* MnP-type PdSi (space group Pnma), Cd substituting for Pd, 1 in 16: GGA-PBEsol ΔE_sub 2.8 eV
* HfZr5AlAs2 (space group Amm2, orthorhombic): HSE theoretical energy gap 0.0 eV
* Ga8TeSe5S2 (space group Pm, monoclinic), Te_i[0], supercell size: 32 atoms: HSE06+D3(BJ) theoretical widest DOS gap near the Fermi level E_F 1.288 eV, theoretical occupied-unoccupied gap 1.288 eV
* La2Pd5Pt7Sb2 (space group Fmm2, orthorhombic): GGA-PBEsol average volume per atom 17 Å³/atom
* FeCoNi2(10-10) slab (space group P-3m1, trigonal), 8.5 Å thin film: HISS work function 4.3 eV
* Ba2Nb5O9 (space group P4/mmm, tetragonal), Ru_Nb (5-fold site), 1 of 10 replaced: PET-OMat-S (machine-learned potential) ΔE_sub 2.9 eV
* UAsTe(100) slab (space group P4/nmm, tetragonal), 4.1 Å thin film: GGA-PBEsol average nearest-neighbor distance ⟨d_NN⟩ 2.844 Å, slab thickness between the outermost nuclei 2.870 Å, minimum distance between any two atoms 2.750 Å
* Cu2Al3 (space group P-3m1), Pd substituting for Cu, 1 in 12: r²SCAN a-axis length 4.122 Å, lattice parameter c 4.983 Å, average distance from the dopant site to its 11 nearest neighbors 2.636 Å, volume change per atom 0.933 %
* La2Pd3AuSb4 (space group C222), Pb substituting for Sb (site 2 of 3), 1 in 12: HSE ΔE_sub 0.5 eV
* AgSn (space group I4/m): PET-OMAD-S (machine-learned potential) formation energy per atom 0.0 eV/atom
* CoAu2CuSn4(11-20) slab (space group P3m1, trigonal), 10.3 Å thin film: r2SCAN+rVV10 work function 4.6 eV
* TaTi3Si2Ge2 (space group Pmm2), neutral Si vacancy (site 2 of 2), 32-atom cell: r²SCAN density of states within about 0.4 eV of the Fermi energy 0.599 states/eV per atom